Computed values

With CCSD(T)//PBE0-D3(BJ), we obtain for the gas-phase reaction GaCl2(iPr-amd) → GaCl2 + iPr-amd (iPr-amd: N,N'-diisopropylacetamidinato) (remark: not checked against measurements) a bond dissociation enthalpy at 298 K of 427.7 kJ/mol.

Calculations on the gas-phase reaction MoCl4(OiPr) → MoCl3(OiPr) + Cl with r²SCAN-D4//PBE0-D3(BJ) yield a bond dissociation enthalpy at 298 K of 259.3 kJ/mol.

With ωB97M(2)//PBE0-D3(BJ), we obtain for the gas-phase reaction Ni(iPrCp)2 → Ni(iPrCp) + iPrCp (remark: not checked against measurements) a bond dissociation enthalpy at 298 K of 373.7 kJ/mol.

Calculations on the gas-phase reaction GaCl2(NMe2) → GaCl(NMe2) + Cl with ωB97M-V//PBE0-D3(BJ) (remark: not checked against measurements) yield a bond dissociation enthalpy at 298 K of 424.7 kJ/mol, a Gibbs energy of reaction at 298 K and 1 bar of 382 kJ/mol, a Gibbs energy of reaction at 500 K and 1 bar of 353 kJ/mol and a Gibbs energy of reaction at 700 K and 1 bar of 324 kJ/mol.

Calculations on the gas-phase reaction SiBr(NMe2)3 → Si(NMe2)3 + Br with r²SCAN-D4//PBE0-D3(BJ) yield a bond dissociation enthalpy at 298 K of 409.7 kJ/mol.

Calculations on the gas-phase reaction Si(GeH3)(OMe)3 → Si(OMe)3 + GeH3 with CCSD(T)//PBE0-D3(BJ) yield a bond dissociation enthalpy at 298 K of 325.7 kJ/mol.

Calculations on the gas-phase reaction PtMe2(PMe3)2 → PtMe2(PMe3) + PMe3 with r²SCAN-D4//PBE0-D3(BJ) (remark: not checked against measurements) yield a bond dissociation enthalpy at 298 K of 186.1 kJ/mol.

With ωB97M-V//PBE0-D3(BJ), we obtain for the gas-phase reaction SnCl2(NCMe) → SnCl2 + MeCN (NCMe: acetonitrile) (remark: not checked against measurements) a bond dissociation enthalpy at 298 K of 57.8 kJ/mol, a Gibbs energy of reaction at 298 K and 1 bar of 21 kJ/mol, a Gibbs energy of reaction at 500 K and 1 bar of -7 kJ/mol and a Gibbs energy of reaction at 700 K and 1 bar of -35 kJ/mol.

Calculations on the gas-phase reaction La(OEt)3 → La(OEt)2 + OEt with ωB97M-V//PBE0-D3(BJ) (remark: not checked against measurements) yield a bond dissociation enthalpy at 298 K of 448.3 kJ/mol, a Gibbs energy of reaction at 298 K and 1 bar of 400 kJ/mol, a Gibbs energy of reaction at 500 K and 1 bar of 363 kJ/mol and a Gibbs energy of reaction at 700 K and 1 bar of 326 kJ/mol.

Calculations on the gas-phase reaction InCl2(NC4H8) → InCl2 + NC4H8 (NC4H8: pyrrolidino) with ωB97M-V//PBE0-D3(BJ) (remark: not checked against measurements) yield a bond dissociation enthalpy at 298 K of 224.6 kJ/mol, a Gibbs energy of reaction at 298 K and 1 bar of 172 kJ/mol, a Gibbs energy of reaction at 500 K and 1 bar of 133 kJ/mol and a Gibbs energy of reaction at 700 K and 1 bar of 93 kJ/mol.

With ωB97M-V//PBE0-D3(BJ), we obtain for the gas-phase reaction Ga(triaz) → Ga + triaz (triaz: 1,3-diisopropyltriazenido) (remark: not checked against measurements; unsure, as CCSD(T) disagrees) a bond dissociation enthalpy at 298 K of 332.4 kJ/mol, a Gibbs energy of reaction at 298 K and 1 bar of 293 kJ/mol, a Gibbs energy of reaction at 500 K and 1 bar of 265 kJ/mol and a Gibbs energy of reaction at 700 K and 1 bar of 235 kJ/mol.

With ωB97M(2)//PBE0-D3(BJ), we obtain for the gas-phase reaction B(NMe2)2(OiPr) → B(NMe2)2 + OiPr (remark: not checked against measurements) a bond dissociation enthalpy at 298 K of 540.1 kJ/mol.

Calculations on the gas-phase reaction InMe2Ph → InMe2 + Ph with PBE0-D3(BJ) (remark: not checked against measurements) yield a bond dissociation enthalpy at 298 K of 298.0 kJ/mol and a reaction entropy at 298 K and 1 bar of 177 J/(mol K).

Calculations on the gas-phase reaction AlH2(OEt) → AlH(OEt) + H with r²SCAN-D4//PBE0-D3(BJ) (remark: not checked against measurements) yield a bond dissociation enthalpy at 298 K of 335.9 kJ/mol.

With r²SCAN-D4//PBE0-D3(BJ), we obtain for the gas-phase reaction TeCl(hmds) → TeCl + hmds (hmds: bis(trimethylsilyl)amido) (remark: not checked against measurements; spin-orbit coupling is treated only roughly) a bond dissociation enthalpy at 298 K of 235.0 kJ/mol.

With ωB97M(2)//PBE0-D3(BJ), we obtain for the gas-phase reaction CoI2 → CoI + I (remark: spin-orbit coupling is treated only roughly) a bond dissociation enthalpy at 298 K of 275.4 kJ/mol.

With r²SCAN-D4//PBE0-D3(BJ), we obtain for the gas-phase reaction TiCl2(OiPr)2 → TiCl2(OiPr) + OiPr (remark: not checked against measurements) a bond dissociation enthalpy at 298 K of 410.3 kJ/mol.

With r²SCAN-D4//PBE0-D3(BJ), we obtain for the gas-phase reaction InMe2(iPr-amd) → InMe2 + iPr-amd (iPr-amd: N,N'-diisopropylacetamidinato) (remark: not checked against measurements) a bond dissociation enthalpy at 298 K of 339.6 kJ/mol.

Calculations on the gas-phase reaction Rh(allyl)(CO)2 → Rh(CO)2 + allyl with ωB97M-V//PBE0-D3(BJ) (remark: not checked against measurements) yield a bond dissociation enthalpy at 298 K of 320.7 kJ/mol, a Gibbs energy of reaction at 298 K and 1 bar of 263 kJ/mol, a Gibbs energy of reaction at 500 K and 1 bar of 223 kJ/mol and a Gibbs energy of reaction at 700 K and 1 bar of 182 kJ/mol.

With ωB97M(2)//PBE0-D3(BJ), we obtain for the gas-phase reaction GeHI3 → GeHI2 + I a bond dissociation enthalpy at 298 K of 249.1 kJ/mol.

With ωB97M(2)//PBE0-D3(BJ), we obtain for the gas-phase reaction Bi(CF3)Cl2 → BiCl2 + CF3 (remark: not checked against measurements) a bond dissociation enthalpy at 298 K of 187.7 kJ/mol.

Calculations on the gas-phase reaction SH → S + H with CCSD(T)//PBE0-D3(BJ) (remark: not checked against measurements) yield a bond dissociation enthalpy at 298 K of 348.8 kJ/mol.

Calculations on the gas-phase reaction AlF(OH)2 → AlF(OH) + OH with ωB97M-V//PBE0-D3(BJ) in PySCF (remark: not checked against measurements) yield a bond dissociation enthalpy at 298 K of 539.1 kJ/mol.

With PBE0-D3(BJ), we obtain for the gas-phase reaction ZrPh4 → ZrPh3 + Ph (remark: not checked against measurements) a bond dissociation enthalpy at 298 K of 344.3 kJ/mol and a reaction entropy at 298 K and 1 bar of 184 J/(mol K).